Formula & Symmetry & Theory & Result \\
\hline
Sr$_3$PoSe$_2$ & P$\bar{3}$m1 & r²SCAN+rVV10 & hole mass (in the ab plane) 0.65 m_e; hole mass (along c) 3.1 m_e \\
C12H18NiO4 & P-1 & r²SCAN+rVV10 & hole mass (at 9° from a) 1.7 m_e; hole mass (at 7° from c) 5.4 m_e \\
C$_{20}$H$_{20}$N$_{10}$NiO$_2$S$_4$ & P$\bar{1}$ & r²SCAN+rVV10 & hole mass (at 6° from a) 44 m_e \\
Os$_3$MnLa$_5$O$_{16}$ & P$\bar{1}$ & r²SCAN+U & hole mass (at 6° from b) 4.2 m_e; hole mass (at 6° from a) 11 m_e \\